[r2SCAN] LiY2Au6 [I4/mmm]: formation energy per atom = -0.70 eV/atom
[HSE06] Tl₂Pb₄Mg₃Ge₄S₁₆ [I4̄2d, no. 122]: formation energy per atom = -0.71 eV/atom
[r2SCAN+U] NiAs2O4 [P42/mbc]: formation energy per atom = -1.36 eV/atom
[r2SCAN] SrMg2Pd2 [I4/mmm]: formation energy per atom = -0.58 eV/atom
[HSE06] PtGaIrSiS₂ [P2₁, no. 4]: formation energy per atom = -0.71 eV/atom
[r2SCAN+U] Mn₃TiO₈ [Pm, no. 6]: formation energy per atom = -2.17 eV/atom
[r2SCAN+U] Ca₂AgNi₂V₂O₈(AsO₄) [P2₁/c, no. 14]: formation energy per atom = -2.14 eV/atom
[r2SCAN] B8 beryllium telluride: formation energy per atom = 0.10 eV/atom
[r2SCANh] Be2SiP2Se [I-4m2]: formation energy per atom = -0.62 eV/atom
[r2SCAN] Ni₄H₃ [Cmmm, no. 65]: formation energy per atom = 0.01 eV/atom
[r2SCAN] Na₄Au₂O [I4/mmm, no. 139]: formation energy per atom = -0.68 eV/atom
[r2SCAN+U] Cu₃W₂O₉ [Pnma, no. 62]: formation energy per atom = -1.56 eV/atom
[r2SCAN] Ba2Pd [I41/amd]: formation energy per atom = -0.43 eV/atom
[r2SCAN] LiMoO₃ [R3c, no. 161]: formation energy per atom = -2.19 eV/atom
[r2SCAN] NaCaTi₃NbV₂Co₆Sb₈ [Pm, no. 6]: formation energy per atom = -0.49 eV/atom
[rev-vdW-DF2] AuPS₄ [P1̄, no. 2]: formation energy per atom = -0.14 eV/atom
[r2SCAN] W₃MoReC₅ [Pm, no. 6]: formation energy per atom = -0.14 eV/atom
[r2SCAN] GaHf₂SbO₈ [Immm, no. 71]: formation energy per atom = -2.76 eV/atom
[r2SCAN] Ba4Bi3SnO12 [Im-3m]: formation energy per atom = -2.08 eV/atom
[r2SCAN] Sn₆GeAs₇ [R3̄, no. 148]: formation energy per atom = -0.01 eV/atom
[r2SCAN] BeAl₂SiO₆ [P1̄, no. 2]: formation energy per atom = -3.13 eV/atom
[r2SCAN] Ta3WNi4B4 [Pmn21]: formation energy per atom = -0.60 eV/atom
[HSE06] LaZnPO [P4/nmm, no. 129]: formation energy per atom = -2.01 eV/atom
[HSE06] AgRhS₂ [R3̄m, no. 166]: formation energy per atom = -0.56 eV/atom